DFT results

When rubidium copper nickel chloride (Rb2CuNiCl6) in P-3m1 (ε_biax = +2% in the (0001) plane, all other strains zero) is calculated with MGGAC, the spin polarisation near the Fermi level is -100 % and the maximum site-projected spin moment is 1.652 μB. When nickel palladium silicide (NiPd5Si3) in I-4m2 (-0.5% uniaxial deformation along [100]) is calculated with r²SCAN, the length of lattice vector c is 16.59 Å, the volumetric mass density is 8.425 g/cc, the mean nearest-neighbour (NN) spacing is 2.410 Å, the min. Si–1NN distance is 2.374 Å, the longest Si–X distance (X = first-shell neighbor) is 2.500 Å and the mean ε_trans is 0.164 %. We ran rVV10 on C2 Hg1 N2 Se2 in P2_1/c (-2% uniaxial deformation along [010]) and found that its average electron effective mass is 0.96 m_e. When niobium vanadium carbide (NbV2C) in Cmcm is calculated with GGA-PBEsol, the electronic density of states near the Fermi level (within about 0.2 eV) is 0.524 states/eV per atom. We ran r²SCAN on Hf1 N4 Ru1 Ti1 Zr1 in P2/m ((001) biaxial strain, ε = +3%) and found that its electronic density of states near the Fermi level (within about 0.2 eV) is 0.736 states/eV per atom, its strain energy is 23.39 meV per atom and its avg. in-plane stress (+ = tension) is 11.56 GPa. When NiPt in Pmma (at 6 GPa) is calculated with MS1, the magnetic moment is 0.69 μB/atom. When NiPt (disordered, Fm-3m) at ambient pressure is measured, the saturation moment per atom is 0.25 μB (disordered, vibrating sample magnetometer). When CdHgS2 in R3m (+0.75% biaxial strain in the (10-10) plane) is calculated with Stillinger-Weber (force field), the V/N is 25.2 Å³/atom. When LaZn4 intermetallic in Cmcm (under +3.6% shear between [001] and [100]) is calculated with SCAN+rVV10, the electronic density of states near the Fermi level (within about 0.2 eV) is 0.523 states/eV per atom. We ran HSE06+BSE on barium scandium oxide (Ba3Sc4O9) in R-3 and found that its EB of the lowest-lying direct exciton is 0.463 eV, its lowest dipole-allowed exciton energy is 4.835 eV and its real part of the complex refractive index at 589 nm with excitonic effects is 2.164. We ran MS-PBEl on Ca2Ag2ZnNi7 in Pm (remark: doubtful: it includes the strain energy of another functional's geometry) and found that its formation energy from the elements is -0.03 eV per atom. When ordered Mg0.5Zn0.5Te in Pmn2_1 is calculated with GGA-PBEsol, the V/N is 30.5 Å³/atom. When Fe3Pd5 intermetallic in P4/mmm is calculated with r²SCAN, the magnetic moment is 1.39 μB/atom.